According to DFT-r2SCAN, the Ir4Rh(10-11) surface (R-3m, No. 166) (7.0-Å-thick slab) has an average nearest-neighbor distance ⟨d_NN⟩ of 2.605 Å, a vertical distance between the film's topmost and bottommost nuclei of 6.154 Å and a shortest interatomic distance d_min of 2.578 Å. At the DFT-r2SCAN level, a neutral Au-on-Nb antisite (site 2 of 7) in Nb13Au3 (Amm2) (32-atom cell) shows a mean outward NN displacement Δr around the defect of 0.012 Å and a maximum atomic displacement in the host lattice of 0.100 Å. According to DFT-PBEsol, the Pd4Cu3In2(001) surface (C2/m, No. 12) (15.9-Å-thick slab) has a surface energy of 1.60 J/m². At the DFT-r2SCAN level, a neutral Ni antisite on the Zn site in NiCu6Zn (P4/mmm, No. 123) (32-atom host supercell) shows an electronic density of states near the Fermi level (within about 0.4 eV) of 0.357 states/eV per atom. According to DFT-HSE06, the Mg2Cr2O7(110) surface (C2/m, No. 12) (14.8-Å-thick slab) has a magnetic moment per atom of 0.18 μ_B/atom. At the DFT-HSE06 level, the CsLiTiF6(11-20) surface (P312, No. 149) (5.3-Å-thick slab) shows a computed band-gap energy of 7.18 eV. At the DFT-PBEsol level, BaPr2ZnO5 (I4/mcm, No. 140) shows a unit cell dimension a of 6.666 Å and a c-axis length of 11.49 Å. According to MACE-MPA-0 (machine-learned potential), Be2Ge2PSbAs2 (P1, No. 1) has a cell volume per atom of 20.8 Å^3/atom. According to EV93, the La3InSn3(100) surface (C2/m, No. 12) (11.4-Å-thick slab) has an electronic density of states near the Fermi level (within about 0.2 eV) of 0.827 states/eV per atom. At the SOGGA level, the neutral S self-interstitial in KVS2O8 (R-3, No. 148) (36-atom host supercell) shows a M_tot per cell of 6 μB and a largest on-site spin moment of 1.884 μB. According to DFT-r2SCAN, the (11-20) surface of NiPtBi2 (P-3m1) (10.7 Å film) has an electron work function of 4.32 eV. According to DFT-r2SCAN, Mg2Cd3Hg3Se2Te6 (P1, No. 1) has a Hg–neighbour distance averaged over the 4 closest atoms of 2.805 Å. According to DFT-HSE06, a neutral missing C atom in Si4C (C2, No. 5) (Si-rich limit, 40-atom supercell) (remark: doubtful: it includes the strain energy of another functional's geometry) has a ΔE_f of 2.76 eV. In the lab, undoped CaI2 (P-3m1) shows a band gap of 6.0 eV. According to r2SCAN0, a neutral missing Ca atom in CaI2 (R-3m, No. 166) (36-atom host supercell) has a computed largest eigenvalue gap in the neighborhood of the Fermi level of 4.279 eV, a computed HOMO-LUMO energy gap ΔE_HL of 0.866 eV, a M_tot per cell of 2 μB and a largest on-site spin moment of 0.356 μB. At the DFT-r2SCAN level, Hf3TiCr2Si4 (Amm2, No. 38) shows an electronic density of states near the Fermi level (within about 0.4 eV) of 0.471 states/eV per atom and a highest phonon frequency at q = 0 for the cell used in the calculation of 486.6 cm⁻¹. According to r2SCAN+D3(BJ), TaSn3S2Se6 (P2/m, No. 10) has a formation enthalpy of -0.57 eV atom⁻¹. According to DFT-r2SCAN, a Ge atom occupying an As lattice site in BaPt2As2 (I4/mmm, No. 139) (1 out of 10) has a substitution energy of 0.19 eV. At the DFT-PBEsol level, a Pb atom occupying an In lattice site in Mn2CoIn (F-43m, No. 216) (1 out of 8) (remark: doubtful) shows an electronic density of states near the Fermi level (within about 0.4 eV) of 0.813 states/eV per atom, a spin polarization near E_F of 15.06 %, a M_tot per cell of 16.25 μB and a largest on-site spin moment of 3.125 μB. At the DFT (LDA) level, the (110) surface of Au3Ag2 (P4/m) (13.5 Å film) shows an electron work function of 4.68 eV. At the DFT-r2SCAN level, a neutral La interstitial in La3Pt4Ge2Si2 (Immm) (33-atom cell, from the pure elements) shows a ΔE_f of 3.36 eV. According to PET-MAD-S 1.6 (machine-learned potential), the Mg4Pt2Ag(0001) surface (R-3m, No. 166) (14.2-Å-thick slab) has a surface energy of 0.92 J/m². At the DFT (LDA) level, a slab cut parallel to the (110) plane of Fe2Ge (thickness of about 11 Å, with substitution of the outermost Fe by Co) shows an electron work function of 4.80 eV. According to DFT-r2SCAN, Zn substituting for Si in Sc5Si2Bi (Fmmm) (1 in 8) has an electronic density of states near the Fermi level (within about 0.4 eV) of 1.040 states/eV per atom. At the DFT-r2SCAN level, the MgNi2As(010) surface (Cmcm, No. 63) (4.8-Å-thick slab) shows an average nearest-neighbor distance ⟨d_NN⟩ of 2.369 Å, a vertical distance between the film's topmost and bottommost nuclei of 3.323 Å and a shortest interatomic distance d_min of 2.264 Å. At the MACE-MPA-0+D3(BJ) (machine-learned potential) level, a Sn atom occupying a Sb lattice site in LaAuSb (P63/mmc, No. 194) (1 out of 12) shows a substitution energy of 0.24 eV. According to r2SCAN+rVV10, Nb substituting for W (next to 2 Ge and 8 Si) in WMoGeSi3 (P4/mmm) (1 in 8) has a substitution energy of -0.65 eV. At the HISS level, the Cd3Zn2S2Te3(100) surface (Imm2, No. 44) (8.6-Å-thick slab) shows an ionization potential of 5.87 eV. At the DFT-r2SCAN level, a slab cut parallel to the (110) plane of PtGe2 (around 11 Å in thickness) shows an electronic density of states near the Fermi level (within about 0.2 eV) of 0.325 states/eV per atom. At the DFT-PBEsol level, FrNa2Bi (Pmmn, No. 59) shows a Debye characteristic temperature from elastic data of 106.2 K. At the DFT (LDA) level, a neutral Rb antisite on the K site in RbK2I3 (P-3m1, No. 164) (24-atom cell, chemical potentials of the pure elements) shows a ΔE_f of 0.00 eV. According to DFT-r2SCAN, the (11-20) surface of HCoOCl (P63mc) (4.9 Å film) has a CBM depth below vacuum of 5.29 eV. When undoped B (phase not stated) is measured, the band gap is 1.6 eV. At the DD-r2SCANH level, a substitutional Cr dopant (7-fold site) in alpha-rhombohedral B (1 out of 48) shows a computed largest eigenvalue gap in the neighborhood of the Fermi level of 1.895 eV, a computed HOMO-LUMO energy gap ΔE_HL of 1.895 eV, a M_tot per cell of 3 μB and a largest on-site spin moment of 2.808 μB.